HSE06+D3 predicts that Nd2S3 in Pnma has an energy above competing phases of -86 meV/atom.
r²SCAN+rVV10 predicts that BiNbO4 in I41/a (remark: with spin-orbit coupling) has an energy above competing phases of 35 meV/atom.
r²SCAN predicts that monoclinic HgNb2O9Pb3 in Cm (remark: with spin-orbit coupling) has an energy above competing phases of 51 meV/atom.
r²SCAN predicts that tetragonal Fe8Mn in I4/mmm has an energy above competing phases of 37 meV/atom and a cohesive energy of 4.47 eV/atom.